Relaxed structures from a DFT study of vanadium (V, which isn't a vacancy) on Hf's site in HfSiO4 (I41/amd)

They can include metastable forms and reference structures, such as a clean host or a free molecule. Learned potentials proposed many of the starting structures, and made any amorphous part.

A periodic cell (Hf29O120Si30V, charge -2, net moment 3 μB), relaxed in DD-r2SCAN (26.9% exact exchange):
180
Lattice="9.8282 3.2761 8.9057 3.2761 -9.8282 -8.9057 -3.2761 9.8282 -8.9057" pbc="T T T"
O 0 1.217 -15.927
Si -0.002 0.023 -14.85
O 1.201 -3.273 -14.43
O 1.207 0.013 -13.782
Hf 3.276 -0.001 -13.361
Si -0.003 3.262 -13.359
O 3.275 -2.066 -12.994
O 3.291 2.068 -12.935
O -0.001 2.064 -12.273
O -0.005 4.472 -12.289
Si 3.276 -3.276 -11.92
Hf 0.004 -0.006 -11.874
Si 3.277 3.279 -11.872
O 2.073 -0.005 -11.47
O 4.481 -0.008 -11.469
O -2.07 6.554 -11.443
O 2.01 -3.276 -10.949
O 4.541 -3.277 -10.949
O 2.066 3.288 -10.811
O 4.487 3.293 -10.809
Si 3.274 -6.549 -10.384
Si 3.277 -0.004 -10.384
Hf -0.005 3.273 -10.397
Hf 6.552 3.276 -10.39
O 6.564 -1.194 -9.983
O 0.002 1.21 -9.967
O 6.546 1.212 -9.972
O -0.004 5.342 -9.973
O 3.274 -7.797 -9.363
O 3.277 1.244 -9.363
O 3.276 -5.389 -9.294
O 3.275 -1.163 -9.294
O 3.279 5.342 -9.315
V 3.274 -3.276 -9.194
Hf 3.277 -9.813 -8.9
Si 6.55 0.002 -8.906
Hf 3.274 3.261 -8.9
Si -0.001 6.552 -8.912
O 1.173 -3.278 -8.521
O 5.378 -3.274 -8.521
O 1.202 3.273 -8.494
O 5.346 3.278 -8.488
O 7.757 3.274 -8.488
O 5.358 -6.565 -7.826
O 1.193 0.013 -7.826
O 5.357 0.015 -7.827
O 7.763 0 -7.844
O 1.208 6.549 -7.844
O -1.209 6.555 -7.844
Hf 3.275 -6.481 -7.438
Si 6.532 -3.275 -7.431
Hf 3.276 -0.072 -7.438
Si -0.006 3.269 -7.428
Si 6.552 3.276 -7.419
Hf 3.279 6.546 -7.417
O 3.275 2.059 -7.022
O 9.827 2.076 -6.998
O 3.276 4.476 -6.998
O 3.274 -4.581 -6.82
O 3.277 -1.972 -6.82
O -0.014 2.068 -6.354
O 6.564 2.071 -6.35
O -0.003 4.482 -6.372
O 6.539 4.481 -6.35
O 0.002 8.623 -6.372
O 6.544 -4.48 -6.345
O 6.546 -2.071 -6.344
Hf 6.54 -6.546 -5.935
Si 3.276 -3.276 -5.932
Hf 0.011 -0.006 -5.935
Hf 6.543 -0.004 -5.935
Si 3.277 3.253 -5.945
Hf -0.001 6.552 -5.949
Hf 6.56 6.556 -5.935
O 4.498 -6.606 -5.491
O 8.619 0 -5.532
O 2.053 0.053 -5.491
O 4.503 0.055 -5.49
O 2.074 6.549 -5.524
O 8.6 6.497 -5.49
O 4.485 6.552 -5.532
O 8.619 -3.284 -4.873
O 2.068 3.263 -4.877
O 4.484 3.254 -4.874
O 8.62 3.298 -4.874
O 2.07 9.828 -4.873
O 2.068 -3.276 -4.827
O 4.483 -3.276 -4.827
Hf 6.537 -3.275 -4.455
Si 3.278 0.014 -4.453
Si 9.819 0.002 -4.452
Hf -0.001 3.277 -4.455
Hf 6.552 3.276 -4.452
Si 3.284 6.55 -4.452
O 0 5.342 -4.088
O 6.553 -5.345 -4.035
O 6.565 -1.206 -4.028
O -0.016 1.207 -4.029
O 6.579 1.211 -4.027
O 6.525 5.341 -4.027
O 6.539 7.758 -4.028
O 9.833 -5.345 -3.386
O 3.28 -1.196 -3.383
O 9.798 -1.216 -3.403
O 3.276 1.212 -3.367
O 9.797 1.22 -3.404
O 3.306 5.331 -3.404
O 3.306 7.768 -3.403
Hf 3.276 -3.276 -2.982
Hf 9.829 -3.268 -2.971
Si 6.572 0.002 -2.961
Hf 3.271 3.282 -2.969
Si 6.531 6.55 -2.961
Hf 3.274 9.819 -2.971
O 7.759 -3.287 -2.55
O 11.898 -3.269 -2.564
O 1.202 3.281 -2.564
O 5.345 3.265 -2.552
O 7.758 3.287 -2.552
O 5.344 9.838 -2.55
O 5.345 -3.279 -2.537
O 1.209 -0.012 -1.905
O 5.354 0.002 -1.904
O 7.77 -0.002 -1.885
O 7.75 6.55 -1.904
O 5.333 6.554 -1.885
Si 6.556 -3.282 -1.479
Hf 3.28 0.002 -1.491
Hf 9.873 -0.001 -1.454
Si 6.552 3.276 -1.485
Hf 3.23 6.552 -1.454
Si 6.547 9.834 -1.479
O 9.834 -4.489 -1.066
O 3.279 -2.066 -1.068
O 9.816 -2.082 -1.077
O 3.273 2.066 -1.061
O 9.815 2.08 -1.076
O 3.288 4.472 -1.076
O 6.554 -2.073 -0.413
O 6.552 2.07 -0.417
O 6.551 4.482 -0.417
O 6.55 8.625 -0.413
O 6.548 11.038 -0.409
Si 9.829 -3.278 0
Hf 6.565 -0.002 -0.002
Si 3.276 3.277 0.003
Si 9.827 3.275 0.003
Hf 6.538 6.554 -0.002
O 2.073 0.003 0.412
O 4.488 0.006 0.41
O 8.616 6.546 0.409
O 8.593 -0.001 0.451
O 4.511 6.552 0.451
O 8.616 -3.276 1.062
O 11.022 -3.292 1.079
O 4.489 3.281 1.065
O 8.614 3.271 1.065
Si 3.281 0.007 1.477
Si 9.847 -0.001 1.475
Hf 6.552 3.276 1.486
Hf 6.548 9.835 1.488
O 6.542 -1.211 1.904
O 6.541 1.209 1.903
O 6.563 5.343 1.903
O 6.561 7.763 1.904
O 9.833 -1.206 2.562
O 3.289 1.208 2.551
O 9.835 1.204 2.56
Si 6.554 -0.001 2.967
Si 6.549 6.552 2.967
O 5.344 3.28 3.385
O 7.759 3.272 3.385
O 7.761 0.008 4.033
O 7.758 6.553 4.033
Hf 9.842 -0.001 4.45
Si 6.552 3.276 4.452
O 9.826 2.068 4.87
O 6.546 2.068 5.519
Si 9.826 3.273 5.939
O 8.616 3.259 7.003

A periodic cell (Hf29O120Si30V, net moment 1 μB), relaxed in r2SCAN:
180
Lattice="9.8719 3.2906 8.956 3.2906 -9.8719 -8.956 -3.2906 9.8719 -8.956" pbc="T T T"
O 0.002 1.21 -15.993
O 1.208 -3.291 -14.482
O 1.213 -0.024 -13.841
Hf 3.292 -0.002 -13.434
Si -0.003 3.28 -13.43
O 3.268 -2.077 -13.015
O 3.29 2.076 -13.018
O -0.002 2.065 -12.352
O -0.004 4.495 -12.354
Si 3.228 -3.292 -11.937
Si 3.29 3.29 -11.941
O 2.08 0.002 -11.523
O 4.508 0.004 -11.528
O -2.078 6.58 -11.526
O 2.006 -3.292 -10.863
O 4.454 -3.29 -10.864
O 2.074 3.285 -10.865
O 4.506 3.296 -10.865
Si 3.292 -6.586 -10.447
Si 3.295 0.002 -10.45
Hf -0.005 3.269 -10.446
Hf 6.585 3.312 -10.446
O 6.579 -1.207 -10.031
O -0.001 1.163 -10.033
O 6.587 1.227 -10.029
O -0.007 5.354 -10.029
O 3.295 -7.8 -9.368
O 3.293 -5.372 -9.373
O 3.295 -1.212 -9.374
O 3.296 1.216 -9.372
O 3.284 5.365 -9.372
Hf 3.267 -3.292 -8.977
Si 6.584 0.009 -8.954
Hf 3.29 3.29 -8.955
Si -0.004 6.572 -8.954
O 1.183 -3.291 -8.614
O 5.355 -3.289 -8.545
O 1.21 3.275 -8.542
O 5.37 3.306 -8.542
O 7.798 3.304 -8.542
O 5.366 -6.581 -7.878
O 1.215 -0.021 -7.881
O 5.369 0.005 -7.879
O 7.798 0.004 -7.872
O -1.218 6.577 -7.872
O 1.212 6.576 -7.879
Hf 3.288 -6.583 -7.462
Si 6.57 -3.288 -7.467
Hf 3.292 -0.002 -7.466
Si -0.004 3.282 -7.464
Si 6.584 3.298 -7.464
Hf 3.288 6.583 -7.466
O 3.266 -4.505 -7.056
O 3.267 -2.081 -7.056
O 3.292 2.075 -7.046
O 9.873 2.073 -7.045
O 3.288 4.505 -7.046
O 6.579 -4.503 -6.389
O 6.574 -2.073 -6.389
O -0.007 2.07 -6.385
O 6.581 2.081 -6.39
O -0.001 4.5 -6.39
O 6.587 4.511 -6.385
O 0.006 8.654 -6.389
Hf 6.581 -6.582 -5.97
Si 3.283 -3.293 -5.977
Hf 0.002 -0.004 -5.975
Hf 6.584 0.003 -5.965
Si 3.29 3.29 -5.97
Si 9.873 3.283 -5.964
Hf -0.004 6.578 -5.965
Hf 6.578 6.584 -5.975
O 4.502 -6.583 -5.552
O 2.08 -0.001 -5.551
O 4.51 -0.006 -5.555
O 2.07 6.587 -5.555
O 4.5 6.582 -5.551
O 8.654 6.574 -5.551
O 8.663 0 -5.526
O 2.072 -3.293 -4.895
O 4.5 -3.294 -4.903
O 8.657 -3.267 -4.885
O 2.075 3.289 -4.894
O 4.505 3.292 -4.894
O 8.661 3.267 -4.884
O 2.08 9.875 -4.903
Hf 6.579 -3.289 -4.478
Si 3.298 -0.004 -4.477
Hf -0.003 3.288 -4.474
Hf 6.583 3.292 -4.474
Si 3.282 6.585 -4.477
Si 9.871 0 -4.44
O 6.581 -5.367 -4.062
O 6.602 -1.214 -4.059
O 0.004 1.212 -4.061
O 6.601 1.215 -4.059
O -0.021 5.365 -4.059
O 6.576 5.369 -4.061
O 6.577 7.798 -4.068
O 9.873 -5.356 -3.396
O 3.304 -1.218 -3.399
O 3.306 1.21 -3.399
O 3.274 5.371 -3.399
O 3.276 7.799 -3.399
O 9.871 -1.184 -3.327
O 9.871 1.184 -3.327
Hf 3.288 -3.3 -2.985
Hf 9.87 -3.268 -2.964
Si 0.008 -0.004 -2.986
Si 6.643 0.001 -2.981
Hf 3.29 3.29 -2.985
Hf 9.873 3.267 -2.964
Si 6.572 6.584 -2.986
Hf 3.292 9.881 -2.985
O 5.362 -3.295 -2.572
O 7.791 -3.293 -2.567
O 11.95 -3.296 -2.566
O 1.215 3.285 -2.568
O 5.365 3.296 -2.568
O 7.792 3.296 -2.566
O 5.367 9.873 -2.57
O 1.226 -0.006 -1.912
O 5.417 -0.001 -1.908
O 7.865 0.001 -1.907
O 5.354 6.587 -1.912
O 7.787 6.58 -1.909
Si 6.576 -3.293 -1.494
Hf 3.311 -0.005 -1.495
V 9.871 0 -1.492
Si 6.578 3.295 -1.491
Hf 3.269 6.585 -1.495
Si 6.581 9.872 -1.492
O 9.872 -4.454 -1.077
O 3.291 -2.084 -1.075
O 9.87 -2.007 -1.078
O 9.873 2.006 -1.078
O 3.295 2.075 -1.076
O 3.285 4.506 -1.076
O 6.576 -2.079 -0.418
O 6.578 2.08 -0.417
O 6.576 4.509 -0.412
O 6.579 8.658 -0.415
O 6.582 11.085 -0.415
Si 9.87 -3.228 -0.004
Hf 0.008 -0.003 0.001
Hf 6.604 0.001 -0.021
Si 9.872 3.228 -0.004
Si 3.29 3.29 0
Hf 6.572 6.583 0.001
O 8.687 0 0.342
O 2.085 -0.004 0.413
O 4.516 -0.002 0.411
O 4.495 6.585 0.413
O 8.654 6.567 0.414
O 8.656 -3.27 1.075
O 11.085 -3.269 1.075
O 4.505 3.29 1.078
O 8.658 3.269 1.075
Si 3.301 -0.003 1.489
Si 9.871 0 1.455
Hf 6.583 3.292 1.494
Hf 6.581 9.872 1.503
O 6.604 -1.21 1.9
O 6.605 1.214 1.9
O 6.578 5.371 1.919
O 6.579 7.799 1.911
O 9.871 -1.209 2.541
O 9.872 1.208 2.541
O 3.291 1.212 2.567
Si 6.588 0.002 2.979
Si 6.579 6.589 2.992
O 5.369 3.292 3.404
O 7.798 3.297 3.405
O 7.799 0.002 4.061
O 7.791 6.604 4.072
Hf 9.871 0 4.469
Si 6.583 3.301 4.482
O 9.875 2.073 4.888
O 6.584 2.086 5.558
O 8.665 3.292 7.047

A periodic cell (Hf29O120Si30V, charge -1, net moment 2 μB), relaxed in r2SCAN:
180
Lattice="9.8719 3.2906 8.956 3.2906 -9.8719 -8.956 -3.2906 9.8719 -8.956" pbc="T T T"
O 0 1.211 -16.021
Si -0.001 0.011 -14.933
O 1.214 -3.291 -14.513
O 1.215 0.01 -13.856
Hf 3.294 0.007 -13.441
Si -0.003 3.27 -13.435
O 3.291 -2.068 -13.037
O 3.308 2.076 -13.012
O -0.004 4.502 -12.373
O -0.005 2.074 -12.332
Si 3.291 -3.276 -11.952
Hf 0.002 -0.001 -11.941
Si 3.29 3.293 -11.94
O 2.079 0.007 -11.535
O 4.507 0.004 -11.536
O -2.075 6.584 -11.52
O 2.08 -3.264 -10.885
O 4.502 -3.264 -10.885
O 2.073 3.293 -10.866
O 4.505 3.299 -10.864
Si 3.293 0.004 -10.456
Hf -0.01 3.29 -10.451
Si 3.288 -6.52 -10.423
Hf 6.58 3.291 -10.448
O 6.584 -1.208 -10.037
O -0.003 1.217 -10.024
O 6.581 1.218 -10.032
O -0.003 5.364 -10.036
O 3.29 -7.783 -9.396
O 3.291 -1.189 -9.371
O 3.291 1.224 -9.385
O 3.29 5.363 -9.368
O 3.289 -5.333 -9.326
V 3.291 -3.185 -9.107
Hf 3.294 -9.844 -8.955
Si 6.581 0.002 -8.957
Si 0.001 6.578 -8.961
Hf 3.285 3.278 -8.95
O 1.265 -3.299 -8.569
O 5.317 -3.298 -8.57
O 1.204 3.29 -8.539
O 5.364 3.288 -8.538
O 7.793 3.29 -8.539
O 5.378 -6.601 -7.871
O 1.21 0.004 -7.876
O 5.371 0.006 -7.879
O 7.796 0.001 -7.881
O -1.214 6.578 -7.884
O 1.215 6.575 -7.883
Hf 3.289 -6.541 -7.471
Si 6.513 -3.293 -7.479
Hf 3.291 -0.061 -7.48
Si -0.012 3.288 -7.463
Si 6.579 3.287 -7.462
Hf 3.293 6.573 -7.461
O 3.291 -2.131 -7.091
O 3.286 2.055 -7.048
O 9.873 2.077 -7.043
O 3.286 4.492 -7.043
O 3.29 -4.646 -6.837
O 6.544 -4.504 -6.389
O 6.556 -2.078 -6.395
O -0.008 2.074 -6.386
O 6.582 2.072 -6.386
O -0.006 4.504 -6.388
O 6.568 4.498 -6.381
O 0.005 8.656 -6.399
Hf 6.568 -6.581 -5.971
Si 3.291 -3.312 -5.983
Hf 0.004 -0.004 -5.972
Hf 6.579 -0.007 -5.972
Si 3.286 3.269 -5.973
Hf 0 6.582 -5.976
Hf 6.591 6.579 -5.968
O 2.077 -0.023 -5.553
O 4.507 -0.022 -5.554
O 8.658 -0.002 -5.554
O 2.077 6.58 -5.557
O 4.505 6.578 -5.554
O 4.521 -6.659 -5.524
O 8.636 6.503 -5.523
O 8.649 -3.289 -4.896
O 2.082 -3.242 -4.879
O 4.501 -3.243 -4.879
O 2.07 3.282 -4.895
O 4.5 3.28 -4.895
O 8.657 3.298 -4.896
O 2.085 9.87 -4.902
Hf 6.567 -3.289 -4.484
Si 3.292 -0.006 -4.48
Si 9.873 0.001 -4.476
Hf -0.004 3.297 -4.467
Hf 6.578 3.291 -4.477
Si 3.291 6.58 -4.476
O 6.577 -5.365 -4.061
O 6.598 -1.214 -4.058
O 0.003 1.22 -4.058
O 6.587 1.213 -4.059
O 0 5.378 -4.071
O 6.575 7.797 -4.058
O 6.554 5.363 -4.048
O 9.874 -5.365 -3.404
O 3.296 -1.205 -3.385
O 9.879 -1.214 -3.402
O 3.29 1.216 -3.41
O 9.875 1.219 -3.407
O 3.283 5.365 -3.403
O 3.289 7.798 -3.407
Hf 3.291 -3.287 -2.999
Hf 9.874 -3.286 -2.982
Si 0 0.005 -2.983
Si 6.598 0 -2.981
Hf 3.281 3.292 -2.984
Si 6.563 6.583 -2.979
Hf 3.294 9.869 -2.989
O 5.367 -3.294 -2.564
O 7.797 -3.296 -2.567
O 11.95 -3.259 -2.565
O 1.208 3.324 -2.564
O 5.363 3.284 -2.567
O 7.793 3.293 -2.569
O 5.368 9.88 -2.568
O 1.218 0.001 -1.911
O 5.38 0 -1.908
O 7.811 0.001 -1.901
O 5.352 6.588 -1.898
O 7.782 6.584 -1.906
Si 6.584 -3.296 -1.491
Hf 3.299 -0.001 -1.495
Hf 9.909 -0.003 -1.473
Si 6.579 3.291 -1.493
Hf 3.255 6.578 -1.472
Si 6.58 9.881 -1.491
O 9.872 -4.508 -1.076
O 3.295 -2.076 -1.074
O 9.866 -2.084 -1.077
O 3.291 2.073 -1.079
O 9.871 2.081 -1.079
O 3.294 4.497 -1.078
O 6.586 -2.079 -0.416
O 6.588 2.076 -0.416
O 6.576 4.507 -0.417
O 6.575 8.664 -0.415
O 6.582 11.096 -0.414
Si 9.871 -3.295 0.003
Hf 6.609 -0.003 0.001
Si 3.291 3.286 0.001
Si 9.871 3.29 0.002
Hf 6.555 6.586 0.003
O 2.087 0.004 0.412
O 4.521 0.001 0.413
O 8.694 -0.005 0.425
O 4.47 6.578 0.425
O 8.643 6.582 0.418
O 8.652 -3.293 1.075
O 11.074 -3.31 1.087
O 4.511 3.289 1.072
O 8.655 3.288 1.077
Si 3.303 0.002 1.486
Si 9.941 -0.004 1.478
Hf 6.579 3.291 1.494
Hf 6.58 9.88 1.492
O 6.593 -1.218 1.906
O 6.594 1.213 1.906
O 6.572 5.369 1.909
O 6.572 7.798 1.908
O 9.91 -1.214 2.568
O 3.309 1.211 2.568
O 9.897 1.212 2.562
Si 6.594 -0.003 2.982
Si 6.572 6.584 2.985
O 5.366 3.293 3.4
O 7.796 3.291 3.402
O 7.807 0 4.058
O 7.791 6.581 4.059
Hf 9.889 0.003 4.473
Si 6.58 3.292 4.477
O 9.865 2.081 4.895
O 6.581 2.077 5.552
O 8.656 3.294 7.046

A periodic cell (Hf29O120Si30V, charge -2, net moment 3 μB), relaxed in r2SCAN:
180
Lattice="9.8719 3.2906 8.956 3.2906 -9.8719 -8.956 -3.2906 9.8719 -8.956" pbc="T T T"
O 0 1.225 -16.02
Si -0.002 0.024 -14.935
O 1.208 -3.288 -14.513
O 1.215 0.014 -13.858
Hf 3.291 0 -13.436
Si -0.003 3.276 -13.434
O 3.29 -2.074 -13.067
O 3.306 2.075 -13.009
O -0.005 4.494 -12.357
O -0.001 2.071 -12.339
Si 3.29 -3.291 -11.988
Hf 0.004 -0.006 -11.942
Si 3.292 3.293 -11.939
O 2.08 -0.007 -11.537
O 4.503 -0.01 -11.536
O -2.077 6.584 -11.51
O 2.018 -3.29 -11.006
O 4.563 -3.291 -11.006
O 2.073 3.302 -10.87
O 4.509 3.307 -10.867
Hf -0.006 3.288 -10.455
Si 3.289 -6.574 -10.442
Si 3.291 -0.007 -10.442
Hf 6.581 3.291 -10.449
O 6.592 -1.202 -10.041
O 0.002 1.217 -10.025
O 6.574 1.22 -10.03
O -0.004 5.364 -10.032
O 3.289 -7.83 -9.414
O 3.292 1.248 -9.414
O 3.293 5.363 -9.365
O 3.29 -5.405 -9.345
V 3.289 -3.291 -9.265
O 3.289 -1.177 -9.345
Hf 3.292 -9.855 -8.95
Si 6.579 0.002 -8.956
Hf 3.288 3.273 -8.95
Si -0.001 6.581 -8.962
O 1.189 -3.293 -8.572
O 5.391 -3.289 -8.572
O 1.209 3.287 -8.543
O 5.368 3.292 -8.538
O 7.793 3.289 -8.538
O 5.379 -6.594 -7.868
O 1.201 0.012 -7.868
O 5.379 0.015 -7.869
O 7.8 -0.001 -7.886
O -1.216 6.584 -7.887
O 1.215 6.578 -7.887
Hf 3.29 -6.508 -7.479
Si 6.555 -3.29 -7.474
Hf 3.29 -0.074 -7.479
Si -0.007 3.283 -7.47
Si 6.581 3.29 -7.461
Hf 3.294 6.574 -7.46
O 3.289 2.065 -7.064
O 9.871 2.083 -7.039
O 3.29 4.498 -7.039
O 3.289 -4.604 -6.861
O 3.291 -1.978 -6.861
O 6.57 -4.502 -6.38
O 6.572 -2.078 -6.378
O -0.015 2.075 -6.388
O 6.594 2.078 -6.384
O -0.003 4.503 -6.406
O 6.567 4.503 -6.384
O 0.002 8.659 -6.406
Hf 6.569 -6.575 -5.968
Si 3.29 -3.291 -5.966
Hf 0.011 -0.007 -5.968
Hf 6.572 -0.004 -5.969
Si 3.291 3.266 -5.979
Hf -0.001 6.581 -5.984
Hf 6.59 6.585 -5.969
O 8.655 0 -5.566
O 2.081 6.578 -5.557
O 4.507 6.581 -5.566
O 4.521 -6.636 -5.523
O 2.059 0.055 -5.523
O 4.525 0.056 -5.522
O 8.636 6.525 -5.522
O 2.076 -3.291 -4.854
O 4.504 -3.291 -4.854
O 8.654 -3.299 -4.899
O 2.075 3.277 -4.902
O 4.505 3.268 -4.899
O 8.656 3.313 -4.899
O 2.077 9.871 -4.898
Hf 6.566 -3.29 -4.481
Si 3.292 0.015 -4.478
Si 9.863 0.002 -4.478
Hf -0.002 3.291 -4.48
Hf 6.581 3.291 -4.478
Si 3.299 6.579 -4.478
O 6.582 -5.367 -4.06
O 6.595 -1.213 -4.053
O -0.017 1.216 -4.053
O 6.609 1.219 -4.051
O 0 5.364 -4.111
O 6.552 5.362 -4.051
O 6.567 7.794 -4.053
O 9.876 -5.366 -3.404
O 3.295 -1.204 -3.401
O 9.841 -1.224 -3.421
O 3.29 1.219 -3.383
O 9.841 1.228 -3.422
O 3.32 5.353 -3.422
O 3.32 7.805 -3.421
Hf 3.29 -3.291 -2.998
Hf 9.873 -3.282 -2.988
Si 6.602 0.002 -2.978
Hf 3.285 3.296 -2.986
Si 6.559 6.579 -2.978
Hf 3.289 9.863 -2.988
O 5.366 -3.293 -2.554
O 7.796 -3.302 -2.566
O 11.949 -3.281 -2.58
O 1.21 3.298 -2.58
O 5.367 3.28 -2.568
O 7.795 3.301 -2.568
O 5.366 9.883 -2.566
O 1.217 -0.012 -1.914
O 5.376 0.002 -1.913
O 7.807 -0.002 -1.893
O 5.354 6.583 -1.893
O 7.786 6.579 -1.913
Si 6.585 -3.297 -1.487
Hf 3.295 0.003 -1.499
Hf 9.916 -0.001 -1.462
Si 6.581 3.29 -1.493
Hf 3.245 6.582 -1.462
Si 6.577 9.878 -1.488
O 9.878 -4.511 -1.074
O 3.294 -2.073 -1.076
O 9.86 -2.089 -1.085
O 3.288 2.073 -1.069
O 9.86 2.087 -1.084
O 3.302 4.494 -1.084
O 6.583 -2.08 -0.414
O 6.582 2.077 -0.417
O 6.58 4.504 -0.417
O 6.578 8.661 -0.414
O 6.578 11.09 -0.409
Si 9.873 -3.293 0
Hf 6.596 -0.003 -0.001
Si 3.29 3.292 0.003
Si 9.871 3.289 0.003
Hf 6.565 6.584 -0.001
O 2.081 0.003 0.413
O 4.511 0.005 0.41
O 8.651 6.576 0.41
O 8.633 -0.001 0.451
O 4.529 6.582 0.451
O 8.652 -3.29 1.07
O 11.073 -3.306 1.087
O 4.511 3.296 1.073
O 8.65 3.285 1.073
Si 3.297 0.007 1.486
Si 9.897 -0.001 1.482
Hf 6.581 3.291 1.495
Hf 6.576 9.879 1.496
O 6.573 -1.218 1.912
O 6.571 1.217 1.912
O 6.59 5.364 1.912
O 6.589 7.799 1.912
O 9.88 -1.213 2.578
O 3.304 1.215 2.568
O 9.882 1.211 2.576
Si 6.584 -0.001 2.984
Si 6.578 6.582 2.984
O 5.366 3.295 3.403
O 7.796 3.286 3.403
O 7.798 0.008 4.057
O 7.794 6.582 4.057
Hf 9.887 -0.001 4.475
Si 6.581 3.29 4.478
O 9.87 2.076 4.896
O 6.576 2.075 5.552
Si 9.869 3.288 5.973
O 8.652 3.275 7.045
